formula & system & method & remark & result \\
\hline
rearranged form of fluorinated β-Ga2O3(010), with terminal F and bridging F & recoil ejection of GaF from the surface, kick along the outward normal to the group GaF as a whole with ligands that it shared with its neighbours, which has 2 Ga-O, 3 Ga-F and 1 F-Ga bonds to the surface and whose Ga lies 1.57 Å below the highest atom, 1.37 nm² cell at 0 K, one trajectory after a recoil of 14.49 eV, the departing fragment being the kicked atoms with any ligands that hung on them, less any that have broken away & r2SCAN molecular dynamics & - & magnetic moment within the departing fragment's atomic spheres (at 9.47 fs) 0.00 μB; magnetic moment within the departing fragment's atomic spheres (at 20.1 fs) 0.00 μB; magnetic moment within the departing fragment's atomic spheres (at 32.06 fs) 0.00 μB; magnetic moment within the departing fragment's atomic spheres (at 44.54 fs) 0.00 μB; magnetic moment within the departing fragment's atomic spheres (at 62.05 fs) 0.00 μB; magnetic moment within the departing fragment's atomic spheres (at 83.26 fs) 0.00 μB \\
amorphous Al2O3 bearing OH, in a rearranged configuration & recoil ejection of Al(OH) from the surface, Al(OH) given 17.14 eV along the outward surface normal as one unit, bound by 3 Al-O bonds, Al 1.63 Å beneath the top atom, 1.11 nm² cell, T = 0 K, one MD run, leaving fragment counted as the kicked atoms and any ligands that stayed on them, without those that detached & r2SCAN molecular dynamics & a learned potential made the glass & magnetic moment within the departing fragment's atomic spheres (at 6.26 fs) 0.00 μB; magnetic moment within the departing fragment's atomic spheres (at 12.77 fs) 0.00 μB; magnetic moment within the departing fragment's atomic spheres (at 19.71 fs) 0.00 μB; magnetic moment within the departing fragment's atomic spheres (at 28.73 fs) 0.00 μB; magnetic moment within the departing fragment's atomic spheres (at 40.56 fs) 0.00 μB; magnetic moment within the departing fragment's atomic spheres (at 58.51 fs) 0.00 μB \\
initially clean Al(111) with 7.3 O atoms added per nm² & recoil ejection of AlO from the surface, collective kick of the AlO unit (shared ligands in) along the surface normal, outward, 8 Al–Al, 1 Al–O and 2 O–Al bonds to the surface, Al at −0.70 Å relative to the highest atom, 0.83 nm² cell, 0 K, one 11.66 eV trajectory, departing species = kicked atoms with ligands that went along, minus any shed & r2SCAN molecular dynamics & - & magnetic moment within the departing fragment's atomic spheres (at 7.49 fs) 0.00 μB; magnetic moment within the departing fragment's atomic spheres (at 15.02 fs) 0.00 μB; magnetic moment within the departing fragment's atomic spheres (at 22.64 fs) 0.00 μB; magnetic moment within the departing fragment's atomic spheres (at 32.08 fs) 0.00 μB; magnetic moment within the departing fragment's atomic spheres (at 43.81 fs) 0.00 μB; magnetic moment within the departing fragment's atomic spheres (at 56.53 fs) 0.00 μB \\